{"compound": "transition state of the gas-phase protolysis PtH(CH3)(cod) + H2 → PtH2(cod) + CH4", "system": "singlet path, step 1 of 2; cod: 1,5-cyclooctadiene", "method": "ωB97X-D3(BJ)", "length of the Pt–C bond that is cleaved in the reaction [Å]": 2.17, "bond order (Mayer) of the Pt–C bond broken on going from reactants to products": 0.80, "internuclear distance R(H-H) of the bond that undergoes scission [Å]": 1.08, "Mayer bond order of the H-H bond cleaved in the reaction": 0.41, "Pt–H distance (bond formed in the reaction) [Å]": 1.67, "Mayer bond order of the Pt–H bond formed in the reaction": 0.50}
{"compound": "gas-phase ligand exchange PtH2(CH3)Cp + SiH4 → PtH3Cp + SiH3CH3", "method": "ωB97X-D3(BJ)", "r(Pt–C) of the reacting bond in the first reactant [Å]": 2.06, "Mayer bond order in reactant 1 of the Pt–C bond involved in the reaction": 0.91, "net charge on the Pt atom in reactant 1 by Hirshfeld partitioning [e]": 0.34, "bond distance d(Si–H) (reactant 2, reacting bond) [Å]": 1.48, "Mayer bond order of the second reactant's reacting silicon–hydrogen bond": 0.96, "Hirshfeld atomic charge q(Si) in the second reactant [e]": 0.29}
{"compound": "transition state of the gas-phase protolysis Pt(MeCp)(CH3)Cl2 + HCl → Pt(MeCp)Cl3 + CH4", "system": "singlet PES, step 1/2", "method": "ωB97X-D3(BJ)", "length of the Pt–C bond that is cleaved in the reaction [Å]": 2.31, "bond order (Mayer) of the Pt–C bond broken on going from reactants to products": 0.49, "length of the H–Cl bond that is cleaved in the reaction [Å]": 2.03, "bond order (Mayer) of the H–Cl bond broken on going from reactants to products": 0.26, "Pt–Cl distance (bond formed in the reaction) [Å]": 3.59, "Mayer bond order of the Pt–Cl bond formed in the reaction": 0.08}
{"compound": "reactant complex of the gas-phase protolysis Pt(CH3)(NH2)2Cp + NH3 → Pt(NH2)3Cp + CH4", "system": "singlet state", "method": "ωB97X-D3(BJ)", "length of the Pt–C bond that is cleaved in the reaction [Å]": 2.01, "bond order (Mayer) of the Pt–C bond broken on going from reactants to products": 1.04, "length of the H–N bond that is cleaved in the reaction [Å]": 1.01, "bond order (Mayer) of the H–N bond broken on going from reactants to products": 0.94, "Pt–N distance (bond formed in the reaction) [Å]": 2.11, "Mayer bond order of the Pt–N bond formed in the reaction": 0.55}
{"compound": "transition state of the gas-phase protolysis Pt(CH3)(cod)Cl + HCl → Pt(cod)Cl2 + CH4", "system": "singlet path; cod: 1,5-cyclooctadiene", "method": "ωB97X-D3(BJ)", "Pt-C distance (breaking bond) [Å]": 2.24, "bond order (Mayer) of the Pt–C bond undergoing cleavage": 0.51, "H-Cl distance (breaking bond) [Å]": 1.74, "bond order (Mayer) of the H–Cl bond undergoing cleavage": 0.39, "forming Pt–Cl bond length [Å]": 2.97, "MBO of the forming Pt–Cl bond": 0.25}
{"compound": "gaseous Pt(CO)3(NMe3)", "system": "name: tricarbonyl(trimethylamine)platinum", "method": "ωB97X-D3(BJ)", "distance from the platinum centre to a ligand carbon atom [Å]": 1.938, "Pt–N interatomic distance [Å]": 2.494, "smallest carbon–platinum–carbon angle [degrees]": 116, "widest C–Pt–C angle [degrees]": 117, "C-Pt-N bond angle (min.) [degrees]": 100, "largest angle subtended at Pt by C and N [degrees]": 101}
{"compound": "product complex of the gas-phase ligand exchange Pt(MeCp)(CH3)3 + TiCl4 → Pt(MeCp)(CH3)2Cl + Ti(CH3)Cl3", "system": "singlet state", "method": "ωB97X-D3(BJ)", "length of the Pt–C bond that is cleaved in the reaction [Å]": 6.01, "bond order (Mayer) of the Pt–C bond broken on going from reactants to products": 0.00, "length of the Ti–Cl bond that is cleaved in the reaction [Å]": 2.67, "bond order (Mayer) of the Ti–Cl bond broken on going from reactants to products": 0.39, "Pt–Cl distance (bond formed in the reaction) [Å]": 2.34, "Mayer bond order of the Pt–Cl bond formed in the reaction": 0.61}